Simulation summary

1. VPt7 [Fm-3m], at 4 GPa: r2SCAN (remark: doubtful) net moment 0.2 μB per atom
2. AlTaHf [P6_3/mmc], cell parameters taken from TiTaAl: r2SCAN density of states within about 0.2 eV of the Fermi level 0.331 states/eV per atom, shear modulus (Hill average) 106.5 GPa, Young's modulus (Hill average) 274.0 GPa, elastic constant C11 376.9 GPa, elastic constant C12 171.5 GPa, elastic constant C13 98.03 GPa
3. Fe2SrBaO6 [P4/mmm], +2.25% [001]/[100] shear strain: HSE06 largest spin moment on one atom 3.736 μB
4. Sr2PtCoSi2 [P-4m2], -0.8% biaxial strain in the (001) plane: r2SCAN strain normal to the (001) plane 1.124 %
5. Al2Ca2Te5 [P-3m1], biaxial ε_∥ = +1.6%, (0001) plane: HSE06+D3 volume 34 Å³ per atom
6. Ti3Ru2Fe [P4/mmm], at 12 GPa: PBEsol volume 13 Å³ per atom
7. double perovskite AuAgCs2Cl6 [I4/mmm], uniaxial [001] strain of +1.6%: PBEsol (remark: doubtful) static permittivity 14
8. Ti2N2O [P-3m1]: HSE06 mean electron mass 0.61 electron masses
9. SnTiSe4O12 [P-1]: HSE06 calculated band gap 4.1 eV
10. Cd2Cu2Ca3P4 [P-3m1]: PBEsol volume 20 Å³ per atom
11. Al3Pd4La2Si [P-4m2], biaxial ε_∥ = +0.8%, (100) plane: r2SCAN volume 20 Å³ per atom
12. Ag3SCl2 [Immm]: r2SCAN density 5.845 g/cm³, mean distance to the nearest neighbour 2.631 Å, lattice constant a 3.648 Å, lattice constant b 5.672 Å, lattice constant c 11.71 Å, mean distance from the Cl site to its 4 nearest neighbours 2.742 Å
13. Pb4CdTe5 [C2/m], at 4.5 GPa: HSE06 calculated band gap 0.5 eV
14. HgZn5Se3Te3 [P3m1]: PBEsol onset of strong absorption (10 per μm) 2.434 eV, reflectance at 589 nm 29.06 %, refractive index at 589 nm 3.311, extinction coefficient at 589 nm 0.291, refractive index at 193 nm 1.616, extinction coefficient at 193 nm 2.408
15. chalcopyrite ZnSiAs2 [I-42d], uniaxial [001] strain of +1.2%: B3LYP calculated smallest direct gap 2.278 eV [experimental value: unstrained ZnSiAs2 (chalcopyrite, I-42d): smallest direct gap 2.12 eV (300 K, A transition, pseudodirect material)]
16. NiSrH6 [R-3m]: LDA calculated smallest direct gap 2.114 eV